DFT results

At the transition-state theory on optB88-vdW//r2SCAN+rVV10 level, the reaction Si-H* + SiH3Me → Si-SiH2Me* + H2 (SiH3Me = methylsilane) on H/Si(110) (1 H on each first-layer Si) (at a gas pressure of 10 Pa, in a 1.25 nm² simulation cell) (remark: r2SCAN+rVV10 missed its lab check on sticking probabilities; a lower path may exist) shows an Arrhenius activation energy for reaction from the adsorbed state (250 °C) of 2.45 eV, a log10 of the forward rate constant from the adsorbed state (s⁻¹) at 250 °C of -11.8, a log10 of the back-reaction rate constant in s⁻¹ at 250 °C of -13.1 and a log10 of the fraction of impinging molecules that react at 250 °C of -24.5.

At the HSE06 on r2SCAN geometries level, an O atom (neighbours Ga at 1.88 Å (which has 4 O), Ga at 1.89 Å (4 O), In at 2.17 Å (5 O); H at 2.22 Å; 2.22 Å from the defect) at interstitial H (charge 0; as H on metal; nearest metals Zn at 1.8 Å, Ga at 2.1 Å, Ga at 2.4 Å, Ga at 2.6 Å and Ga at 3.3 Å) in amorphous InGaZnO$_4$ cooled from the melt at 3 K/ps (remark: a learned potential made the glass; the structure isn't a minimum in HSE06; this form is never the stable one in HSE06) shows a ¹⁷O isotropic hyperfine coupling constant of -36.1 MHz, a smallest-magnitude ¹⁷O A-tensor principal component of -22.1 MHz, an intermediate-magnitude principal component of the oxygen-17 hyperfine interaction of -22.3 MHz and a ¹⁷O hyperfine coupling A$_{zz}$ (largest-magnitude principal value) of -63.8 MHz.

According to HSE06 on r2SCAN geometries, an O atom (bonded to 1 In and 2 Ga at 1.83 to 2.14 Å) in amorphous In-Ga-Zn oxide (In:Ga:Zn = 3:1:1) (defect-free, quenched sample 2) (remark: such values missed their lab check; a learned potential made the glass) has a ¹⁷O quadrupolar coupling constant C_Q of 4.93 MHz.

According to HSE06 on r2SCAN geometries, the anti-phase boundary on the (110) plane in cubic zinc sulfide (ZnS) [F$\bar{4}$3m] (offset in-plane from the ideal structure, fixed normal stress giving 3% compressive strain along the normal, incl. work against it) (remark: not checked against measurements) has a fault energy per unit area of 2619 mJ/m².

At the r2SCAN ΔSCF level, a substitutional iridium dopant in cubic diamond (carbon) (charge -1, atom: Ir with 13 C at 1.84 to 2.58 Å, part of the defect) (remark: such values missed their lab check, which had only other elements; the frozen core may make Ir's shifts too large) shows an Ir 4f binding energy minus that of iridium substituting for carbon in charge state +1 of -3.46 eV, an initial-state term of ΔE$_B$(Ir 4f) (reference: Ir on the C site, defect charge +1) of -3.46 eV and an Ir 4f XPS shift due to final-state effects (referenced to iridium substituting for carbon in the +1 charge state) of 0.00 eV.

According to r2SCAN+rVV10, the reaction O-H* + HfCpCl3 → O-HfCl3* + CpH (HfCpCl3 = trichloro(cyclopentadienyl)hafnium) on amorphous SiO$_2$ with 4.1×10¹⁴ OH/cm² (1.45 nm² periodic slab model) (remark: this method missed its lab check on barriers; one patch of a glass that a learned potential made; the adsorbed and transition states count from slightly different forms of the surface; the reference surface relaxed to a lower form; the slab has a lower form) has an E$_a$ from the adsorbed state of 1.11 eV.

At the HSE06 on r2SCAN geometries level, an O atom (bonded to 2 In and 1 Ga; to 3 In and 1 Ga without the defect; 2.21 Å from the defect) at an O vacancy (charge +2; the missing O was bonded to 3 In and 1 Ga; nearest metals Ga at 2.1 Å, In at 2.4 Å, In at 2.6 Å, Ga at 3.2 Å and In at 3.3 Å) in amorphous In-Ga-O with In:Ga = 2:1 (remark: such values missed their lab check; a learned potential made the glass; the sign means little, as η is near 1) shows a ¹⁷O quadrupolar coupling constant C_Q of -3.83 MHz.

At the HSE06+rVV10 on r2SCAN+rVV10 geometries level, one Pt atom on free-standing monolayer 1H-MoS2 with a vacancy of one Mo and three of its S neighbours (cut from the upper face) (remark: not checked against measurements; a trap on the path costs more to leave; from below, a trap on the path costs more to leave; leaving the opening costs more) shows a through-layer migration barrier for an atom landing on the lower face, relative to its landing site of 0.91 eV.